{"formula": "Sb2Te3", "case": "recoiling Sb atom, tetradymite structure, bonded to 6 Te, 140-atom cell at 0 K, at r2SCAN+rVV10's lattice, kicked about 3° off the line of one of its bonds, towards that neighbour, 3° from pointing at a bonded neighbour, 54° from the c axis, on a line that passes 0.1 Å from the Te atom 3.0 Å ahead, one trajectory after a recoil of 14.3 eV", "xc": "r2SCAN molecular dynamics", "displacement of the primary knock-on atom from its lattice site at 862.8 fs [Å]": 0.43, "displacement of the primary knock-on atom from its lattice site at 1290.3 fs [Å]": 0.50}
{"formula": "HfO2", "sg": "Pca21", "case": "N on O's site next to N on O's site, charge +1, spin 1/2, on the O site with 3 Hf at a mean 2.10 Å and the O site with 3 Hf at a mean 2.10 Å, about C1 symmetry, nucleus: Hf with 6 O at 2.04 to 2.25 Å and 1 N at 2.35 Å, 3.2 Å from the atom with the most spin", "xc": "HSE06", "remark": "the electron may be partly the host's own; the isotropic part lacks core polarization", "¹⁷⁷Hf A-tensor eigenvalue of smallest magnitude [MHz]": 72.9, "¹⁷⁷Hf principal hyperfine coupling constant (middle by magnitude) [MHz]": 73.2, "¹⁷⁷Hf HFC principal value A_ii (greatest in magnitude) [MHz]": 89.7}
{"formula": "layered hexagonal (held flat) AlN with Zn on 16.7% of the cation sites and Zr on 16.7% of the cation sites", "case": "clamped to the wurtzite phase's (0001) plane at -1% biaxial strain, one quasi-random Al32Zn8Zr8N48 cell", "xc": "r2SCAN+rVV10", "cell volume normalized per cation site [Å^3]": 20.75, "ratio of lattice constants c/a": 1.478, "(σ_xx + σ_yy)/2 with z along the plane normal, tensile positive [GPa]": -29.3}
{"formula": "amorphous InGaZnO4", "case": "Ga atom (neighbours O at 1.87, 1.88 and 1.90 Å; H at 1.73 Å; nearest metal Ga at 2.91 Å; 1.66 Å from the defect) at an O vacancy holding one H (charge 0; as H on metal; the missing O was bonded to 2 Ga and 1 Zn; nearest metals Ga at 1.7 Å, Ga at 1.8 Å, Zn at 2.0 Å, Zn at 3.8 Å and In at 3.8 Å)", "xc": "LAK on r2SCAN geometries", "remark": "a learned potential made the glass; it may ionize in a larger cell; this form is never the stable one in HSE06", "s contribution to the local spin moment in the PAW sphere [electrons]": 0.004, "n_p↑ − n_p↓ within the atomic PAW sphere [electrons]": 0.020, "d contribution to the atomic spin moment inside the PAW sphere [electrons]": 0.018}
{"formula": "hydroxylated α-cristobalite SiO2(101) with 4.9 single silanols per nm²", "case": "etch step (*NH)(*O)2SiF + HF(g) + NH3(g) → (*O)2SiF2···*NH2 + NH3(g) (HF adding across the Si-N back bond, with NH3 as the proton's relay; NH in place of one of the site's O neighbours), 1.63 nm² surface cell", "xc": "RPBE//r2SCAN+rVV10", "remark": "not checked against measurements; a proton is already shared or passed in the adsorbed state", "ΔE_co-ads of the two molecules prior to reaction (negative means binding) [eV]": -0.81}
{"formula": "monoclinic ZrO2", "sg": "P21/c", "case": "Se on O's site, on the O site with 3 Zr neighbours at a mean 2.09 Å, net spin 0 μB at charge +2 and 1 μB at charge +1, in a metastable form at charge +2", "xc": "HISS", "remark": "it has rearranged away from the named sites; one charge is never the lowest (negative U); such values missed their lab check", "FWHM at 0 K of the luminescence from electron capture by a centre of charge +2 [eV]": 0.56}
{"formula": "amorphous mixed oxide of indium, gallium and zinc in the atomic proportions 2:3:1", "case": "Ga atom (neighbours O at 1.79, 1.81 and 1.90 Å; H at 1.69 Å; nearest metal Ga at 3.11 Å; 1.69 Å from the defect) at an O vacancy holding two H (charge +2; as one H on metal and a hydroxyl; the missing O was bonded to 2 In and 1 Ga; nearest metals Ga at 1.8 Å, In at 2.1 Å, In at 2.5 Å, Ga at 2.9 Å and Zn at 3.1 Å)", "xc": "HSE06 on r2SCAN geometries", "remark": "such values missed their lab check; a learned potential made the glass; the sign means little, as η is near 1", "⁷¹Ga quadrupole coupling constant (C_Q) [MHz]": -25.8, "electric field gradient asymmetry parameter": 0.99}
{"formula": "CH3N(CH2)CH2CH2N(CH3)CH3(a) → CH3N(CH3)CH2CH2N(CH2)CH2(a) + H(a) on CoSi2(110)-Co/Si", "xc": "r2SCAN+rVV10//rev-vdW-DF2", "remark": "not checked against measurements", "energy change of the surface reaction, each species adsorbed on its own [eV]": 0.01}
{"formula": "gallium(III) antimonide", "case": "manganese replacing gallium (MnGa), defect charge -1, spin moment 5 μ_B, concentration 1·10²⁰ cm⁻³, RTA solution at T = 300 K, neglecting scattering by free electrons and holes", "xc": "r2SCAN + T-matrix and Boltzmann transport", "remark": "this method missed its lab check on dopants that give free carriers; the defect's scattering is probably a little low; leaves out scattering by the defect's spin or reorientation", "frequency below which phonons contribute 50% of κ_L [THz]": 1.1, "Λ_ph at 50% cumulative κ_ph [nm]": 390}
{"formula": "bare W(110) substrate", "case": "ordered monolayer of the carboxylic acid C7HF5O2 (R-COOH → RCOO* + ½ H2, R = pentafluorophenyl), 3.54 molecules per square nanometre, with 2 in the computational cell", "xc": "BEEF-vdW on rev-vdW-DF2 geometries", "remark": "this kind of calculation missed its lab check; such changes were mostly too negative; a carboxylate has bent over, and binds through its carbon too", "work function change upon coating [eV]": 0.07}
{"formula": "HI adsorbed on Ru(0001) precovered with 1.3 PhEt per nm²", "case": "1.59 nm² cell, PhEt: ethylbenzene", "xc": "r2SCAN+rVV10//rev-vdW-DF2", "remark": "the same calculation in rev-vdW-DF2 missed its lab check on clean surfaces", "ΔE_ads (negative for stable adsorption) [eV]": -0.90}
{"formula": "amorphous oxide of In and Zn in the atomic ratio 2:1", "case": "In atom (bonded to 5 O; 3.95 Å from the defect) at interstitial H (charge -1; as H on metal; nearest metals In at 1.7 Å, Zn at 1.8 Å, In at 2.1 Å, In at 3.3 Å and In at 3.4 Å)", "xc": "r2SCAN", "remark": "such values missed their lab check, which had only other elements; a learned potential made the glass; usually not the lowest form at this charge", "¹¹⁵In quadrupolar coupling constant C_Q [MHz]": -246, "electric field gradient asymmetry parameter": 0.42}
{"formula": "CCHCHCHC* → CHCHCHC* + C* step on the mixed Mo/Si-terminated (110) surface of tetragonal MoSi2", "xc": "rev-vdW-DF2", "remark": "not checked against measurements", "energy change of the surface reaction, each species adsorbed on its own [eV]": 0.06}
{"formula": "HfO2/SiO2 on strained Si0.75Ge0.25(001) with the in-plane lattice constant of Si", "case": "Si atom (bonded to 3 Si at 2.34 to 2.42 Å; 2.3 Å from the defect's centre; 3.1 Å into the Si0.75Ge0.25 from the Si0.75Ge0.25/SiO2 interface at the channel's upper face) at a Si vacancy (charge -1; spin moment 1 μB; 1.7 Å into the Si0.75Ge0.25 from the Si0.75Ge0.25/SiO2 interface at the channel's upper face) in a stack", "xc": "HSE06 ΔSCF", "remark": "atoms' shifts narrowly missed their lab check; one small model of the interface; the alloy is an ordered stand-in; the mean of any spin-split line; atoms move off their sites; includes a move of the unpaired electrons, which photoemission may not show; the frozen core made Si's shifts 12% too large in test molecules", "Si 2p CLS vs. the mean BE in the defect-free Si0.75Ge0.25 interior [eV]": -0.76}
{"formula": "SiH4(a) → SiH3(a) + H(a) on Rh(111) precovered with 1.3 hexafluoroacetylacetonato ligands/nm²", "case": "1.57 nm² cell, hfac: hexafluoroacetylacetonate", "xc": "optB88-vdW//rev-vdW-DF2", "remark": "the same calculation in rev-vdW-DF2 missed its lab check on clean surfaces' barriers; no saddle, as the path falls straight to the products; further bonds break past the saddle", "E_max(proposed path) − E(separately adsorbed products) [eV]": 2.44, "apparent barrier along the proposed path, referenced to the gas-phase reactant [eV]": -0.21}
{"formula": "bond cleavage in CH3CH2OH* to yield CH3CHOH* and H* on Ir(111) with an acetylacetonate adlayer of 3.1 ligands nm⁻²", "case": "1.61 nm² cell, acac: acetylacetonate", "xc": "harmonic transition-state theory on RPBE//rev-vdW-DF2", "remark": "the layer has a lower arrangement that the search missed; the search may have missed a lower arrangement of the layer", "log10 of the reactive sticking coefficient at 300 °C, neglecting site blocking by the layer": -23.3}
{"formula": "tetragonal ditungsten nitride", "sg": "I41/amd", "case": "iron replacing nitrogen (FeN)", "xc": "PBEsol on r2SCAN geometries", "remark": "not checked against measurements; the host's order may not be its lowest", "defect formation energy of dissolved Fe, chemical potentials set by bulk Fe and N2 [eV]": 4.52}
{"formula": "Ni at the coincidence interface of Ru(0001) with TiN(001)", "case": "most stable site, one solute atom per 1.01 nm², matched at 16:11 surface cells, rotated by 4.3°, TiN strained by 3.1% and -0.2%", "xc": "r2SCAN", "remark": "an idealized interface, with no sites tried inside the TiN", "distance from the Ni solute to the nearest Ti atom [Å]": 2.37, "distance from the Ni solute to the nearest Ru atom [Å]": 2.46, "distance from the Ni solute to the nearest N atom [Å]": 3.20, "Bader charge of the nickel solute [e]": -0.27, "Hirshfeld magnetic moment of the nickel solute [Bohr magnetons]": 0.00, "V_Vor(Ni solute) [Å^3]": 12.8}
{"formula": "near-interface O vacancy complexed with 2 H atoms at Al2O3/GaN(0001)", "case": "a-Al2O3/GaN(0001) Ga-face, interface 1, 2.7 Å into the a-Al2O3", "xc": "HSE06", "remark": "one site in one model; includes a wider rearrangement of the stack; a lower structure may be missing; the passivant doesn't stay bonded at the defect; not checked against measurements", "binding energy (positive if bound) relative to 2 separate atoms of interstitial H 5.1 Å into the amorphous Al2O3 (Fermi level at the VBM of GaN) [eV]": -4.19}
{"formula": "uncoated wurtzite-phase ZnO (10-10)", "case": "ordered monolayer of the alcohol C8H18O (R-OH → RO* + H*, R = octyl, H* on a surface anion), 4.47 molecules per square nanometre, with 3 in the computational cell", "xc": "optB88-vdW on rev-vdW-DF2 geometries", "remark": "this kind of calculation missed its lab check; such changes were mostly too negative; protons moved, so the layer isn't quite the equation's product", "coating-induced work function change Δφ from the vacuum level shift under flat-band conditions [eV]": -1.00}
{"formula": "α-aluminium oxide", "sg": "R-3c", "case": "gallium replacing aluminum complexed with lanthanum replacing aluminum (GaAl–LaAl), charge +2, spin 1, about C1 symmetry, nucleus: La with 10 O at 2.14 to 3.01 Å, part of the defect, 4.19 Å from the atom with the most spin", "xc": "DD-PBE0 on HSE06 geometries", "remark": "the isotropic part lacks core polarization", "isotropic HFCC for lanthanum-139 [MHz]": 64.2, "anisotropic ¹³⁹La hyperfine coupling constant b (A∥ = a + 2b) [MHz]": 19.0}
{"formula": "zinc-blende InP", "sg": "F-43m", "case": "B on In's site next to interstitial H, charge -1, C3v symmetry, local vibrational mode: the 4th highest of 7 found about its light atoms", "xc": "r2SCAN", "remark": "the defect has a further local mode, which wasn't calculated", "fraction of the mode's kinetic energy localized on the defect's B atom": 0.65, "mode KE fraction on one P at 2.07 Å from defect B (max. of 3 values)": 0.10, "squared amplitude of the normalized mass-weighted eigenvector on a P atom 2.07 Å from the defect B, 2nd largest of 3 such values": 0.10, "fraction of the mode's kinetic energy on a P atom 2.07 Å from the defect's B atom (3rd largest fraction among 3 such atoms)": 0.09, "fraction of the mode's kinetic energy localized on the defect's H atom": 0.05, "angle of the mode eigenvector to a ⟨111⟩ axis at the defect's boron atom [deg]": 0}
{"formula": "amorphous In-Ga oxide (In:Ga = 1:2)", "case": "In atom (with a share of the trapped electrons; neighbours O at 2.08, 2.15, 2.37 and 2.37 Å; nearest metal In at 2.86 Å; 4.79 Å from the defect) at interstitial H (charge -1; as a hydroxyl; nearest metals Ga at 2.5 Å, Ga at 2.5 Å, Ga at 2.5 Å, Ga at 2.6 Å and In at 2.8 Å)", "xc": "r2SCAN", "remark": "a learned potential made the glass; metals trap two of the electrons, and in HSE06 such forms are almost never as stable as charge +1; includes a lasting rearrangement of the glass", "sphere-projected s population difference for the same atom (defective minus defect-free)": 0.13}
{"formula": "(V_N + F) near the interface of polar-oriented GaN with overlying Si3N4", "case": "a-Si3N4/GaN(000-1) N-face, interface 2, 1.4 Å into the a-Si3N4", "xc": "r2SCAN", "remark": "one site in one model; shallow levels aren't counted", "energetically favoured charge state with E_F at the top of the GaN valence band [e]": 2, "stable charge state for the Fermi level at the GaN conduction band minimum [e]": 0.00}
{"formula": "amorphous Ga-Zn oxide (Ga:Zn = 2:1)", "case": "O atom (neighbours Ga at 1.82 Å (which has 4 O), Ga at 1.83 Å (4 O), Zn at 2.02 Å (4 O); 2.28 Å from the defect) at an O vacancy (charge +2; the missing O was bonded to 3 Ga; nearest metals Ga at 2.3 Å, Ga at 2.4 Å, Ga at 2.7 Å, Zn at 2.9 Å and Ga at 3.1 Å), 1 eV broadening, energy scale calibrated to ZnO's measured peak", "xc": "r2SCAN with a full core hole", "remark": "not checked against measurements; a learned potential made the glass; includes a lasting rearrangement of the glass", "cross section at the 1st of 4 maxima in the O K-edge NEXAFS spectrum [Mb]": 1.21, "O K-edge absorption cross section at the 2nd of 4 peaks [Mb]": 0.66, "σ_peak (O K-edge XAS, peak 3 of 4) [Mb]": 0.49, "O K-edge XAS intensity at the top of peak 4 of 4 (as a cross section) [Mb]": 0.42}
{"formula": "bixbyite yttrium(III) oxide", "case": "fluorine replacing oxygen complexed with hafnium replacing yttrium (FO–HfY), most favourable atomic arrangement for each defect charge", "xc": "DD-r2SCAN", "remark": "the pair may not be bound; not checked against measurements", "P_min (q = +2, E_F at VBM), lowest principal value of the elastic dipole tensor P_ij (P > 0 for expansion) [eV]": -6.0, "median eigenvalue of P_ij for q = +2 and E_F = E_v (positive = lattice expansion) [eV]": -5.4, "maximum principal elastic dipole, charge +2, E_F − E_VBM = 0 (positive for expansion) [eV]": -4.3}
{"formula": "SiH3(NMe2) adsorbed on bare monoclinic WO3(001)", "case": "coverage 0.92 per nm², reacted: its Si on 1 O, rearranged, and in the adsorbate 1 Si-H bond opened and 1 N-H bond formed", "xc": "rev-vdW-DF2//r2SCAN+rVV10", "remark": "not checked against measurements; electrons probably enter the slab's conduction band, so it's sensitive to the cell and method; other products may be lower", "energy of reactive adsorption from the gas phase, negative for exothermic adsorption [eV]": -2.87}
{"formula": "β-Si3N4(0001) with 6.0 NH2 and 6.0 NH per nm²", "case": "reaction N-H* + P(NMe2)3 → N-P(NMe2)2* + HNMe2 (first ligand exchange), 1.50 nm² cell", "xc": "HSE06-D3(BJ)//r2SCAN+rVV10", "computed pre-reaction bandgap of the thin slab with surface states included [eV]": 4.14, "highest occupied level of the slab relative to the vacuum level before the reaction [eV]": -4.87, "E_LUMO − E_vac of the slab before reaction [eV]": -0.73, "computed thin-slab E_g at the TS including surface states [eV]": 3.65, "computed thin-slab E_g including surface states after reaction and desorption of any gaseous byproduct [eV]": 4.16, "E_HOMO (slab, vs. vacuum, after reaction, any gas product removed) [eV]": -4.97}
{"formula": "hafnium zirconate", "sg": "Pc", "case": "vacancy on the hafnium sublattice (VHf), spin magnetic moments of 1 and 0 μB in charge states -3 and -4, respectively", "xc": "DD-r2SCAN", "remark": "one charge is never the lowest (negative U); the carrier changes its orbital on the way; the host also self-traps holes; from an extrapolated curve; such barriers missed their lab check, and real ones can be far lower", "ΔE_b for hole capture, q = -4 (classical, from potential energy curves along the configuration coordinate) [eV]": 0.05}
{"formula": "the reaction CH3CH2CH2CH3* → CH3CH2CH2CH2* + H* on Si-terminated HfSi(210) (axes b < c < a)", "xc": "harmonic transition-state theory on RPBE//rev-vdW-DF2", "remark": "the reactant is unbound in this method, so this means little", "decadic logarithm of the forward rate coefficient in s⁻¹ at 200 °C": 0.2, "decadic logarithm of the forward rate coefficient in s⁻¹ at 300 °C": 2.3, "decadic logarithm of the forward rate coefficient in s⁻¹ at 400 °C": 3.7}
{"formula": "the aqueous cleavage of the Si-Si bond of SiH(OSiH3)(SiH3)-SiH3 (a cluster model of silicon's native oxide) by OH⁻ with N(CH3)4⁺", "case": "3 further explicit waters, etchant at 1 mol/L, its parts already together, associative path", "xc": "ωB97M-V/SMD//B3LYP-D4", "remark": "this method missed its lab check; in ωB97M-V/SMD it lies below a neighboring minimum, so is no barrier from that side", "ΔG‡(TS1) vs. separated reactants (Si–O formation + H transfer, 25 °C) [kJ/mol]": 23.8, "Gibbs free energy of TS3 (H transfer) relative to the separated reactants at 25 °C [kJ/mol]": -9.8}
{"formula": "gaseous RuO(CH2CHCHCH2)(CO)2", "xc": "ωB97M-V//ωB97X-D3(BJ)", "multiplicity of the most stable spin state": 1}